amorphous SiO2 with 4.1 Si-CH3 per nm², surface C atom (bonded to 3 H, and to C of the adsorbate; 1.3 Å above the adsorbate-free surface's top heavy atom) beside reacted 3-hexyne (turned into C7H13 (with CH3 from the slab, on Si)), coverage 0.69 per nm² / PBEsol ΔSCF on r2SCAN+rVV10 geometries (remark: its lab check passed, but had no case like this; one small patch, and a learned potential made the glass; other products may be lower) / core-level C 1s binding energy (from the vacuum level of the adsorbate-free surface, calibrated to one measured line): 289.70 eV